DFT results

[G0W0@r2SCAN] Sr2PCl (space group R-3m): calculated excess of the least direct gap over the band gap by G0W0, before the exciton = 0.00 eV
[r2SCAN+U+rVV10] NiPO2F3 (space group Cc): volume = 13.2 Å³/atom
[r2SCAN meta-GGA] OsBr2Cl2 (space group P-31m): density = 4.80 g/cm³, energy above competing phases = 47 meV/atom, cohesive energy = 3.06 eV/atom
[DFT (PBE)] lithium tantalum osmium boride (LiTa3OsB5) (space group P-1): density = 12.38 g/cm³, energy above competing phases = 115 meV/atom, cohesive energy = 7.06 eV/atom, states at Fermi level = 0.24 per eV per atom
[r2SCAN+rVV10] lithium manganese zinc phosphide (LiMn2Zn2P3) (space group P3m1): formation energy = -0.48 eV/atom
[r2SCAN meta-GGA] cesium rubidium yttrium fluoride (CsRb2YF6) (space group R3): formation energy = -3.57 eV/atom
[r2SCAN+U] cesium cobalt oxide (Cs2Co2O5) (space group Cmce): calculated least direct gap = 1.73 eV
[r2SCAN+U] manganese iron vanadium oxide (Mn2FeVO6) (space group R3): density = 4.94 g/cm³, energy above competing phases = 46 meV/atom
[r2SCAN meta-GGA] Lu5Bi3 (space group P63/mcm): density = 11.60 g/cm³, energy above competing phases = 50 meV/atom, cohesive energy = 4.20 eV/atom, states at Fermi level = 0.65 per eV per atom
[DFT (PBE)] CeIr2Si2 (space group I4/mmm): bulk modulus = 167 GPa
[r2SCAN meta-GGA] gadolinium platinum germanide (GdPt2Ge2) (space group P2_1/c): calculated band gap = 0.00 eV
[r2SCAN+rVV10] LiTaNbO5(OH) (space group P1): formation energy = -2.66 eV/atom
[r2SCAN meta-GGA] UAsN (space group P4/nmm): formation energy = -1.21 eV/atom
[r2SCAN meta-GGA] CsTlSn2Te6 (space group P1): energy above competing phases = 51 meV/atom
[r2SCAN+rVV10] KNi2GeO6 (space group Cmcm): volume = 13.2 Å³/atom
[DFT (PBE)] Mg2OTe (space group Pna21): volume = 20.2 Å³/atom
[DD-r2SCANH] CaAlBO4 (space group Pnma): excess of the least direct gap over the band gap by DD-r2SCANH = 0.26 eV
[rev-vdW-DF2] anti-PbCl2-type dicesium selenide: volume = 43.2 Å³/atom
[r2SCAN meta-GGA] cesium mercury fluoride (Cs2HgF4) (space group I4/mmm): volume = 22.4 Å³/atom
[r2SCAN meta-GGA] palladium osmium chloride (PdOsCl7) (space group P4_2/mmc): formation energy = -0.58 eV/atom
[r2SCAN+U] silver nickel fluoride (AgNiF3) (space group C2/m): volume = 13.0 Å³/atom
[HSE06 hybrid DFT] ZnBe2N2 (space group I-4m2): calculated least direct gap = 3.59 eV, density = 4.04 g/cm³, energy above competing phases = 50 meV/atom
[r2SCAN meta-GGA] intermetallic NbW8Mo (space group R3m): bulk modulus = 300 GPa
[r2SCAN+rVV10] KSb2Se4 (space group P-1): volume = 29.1 Å³/atom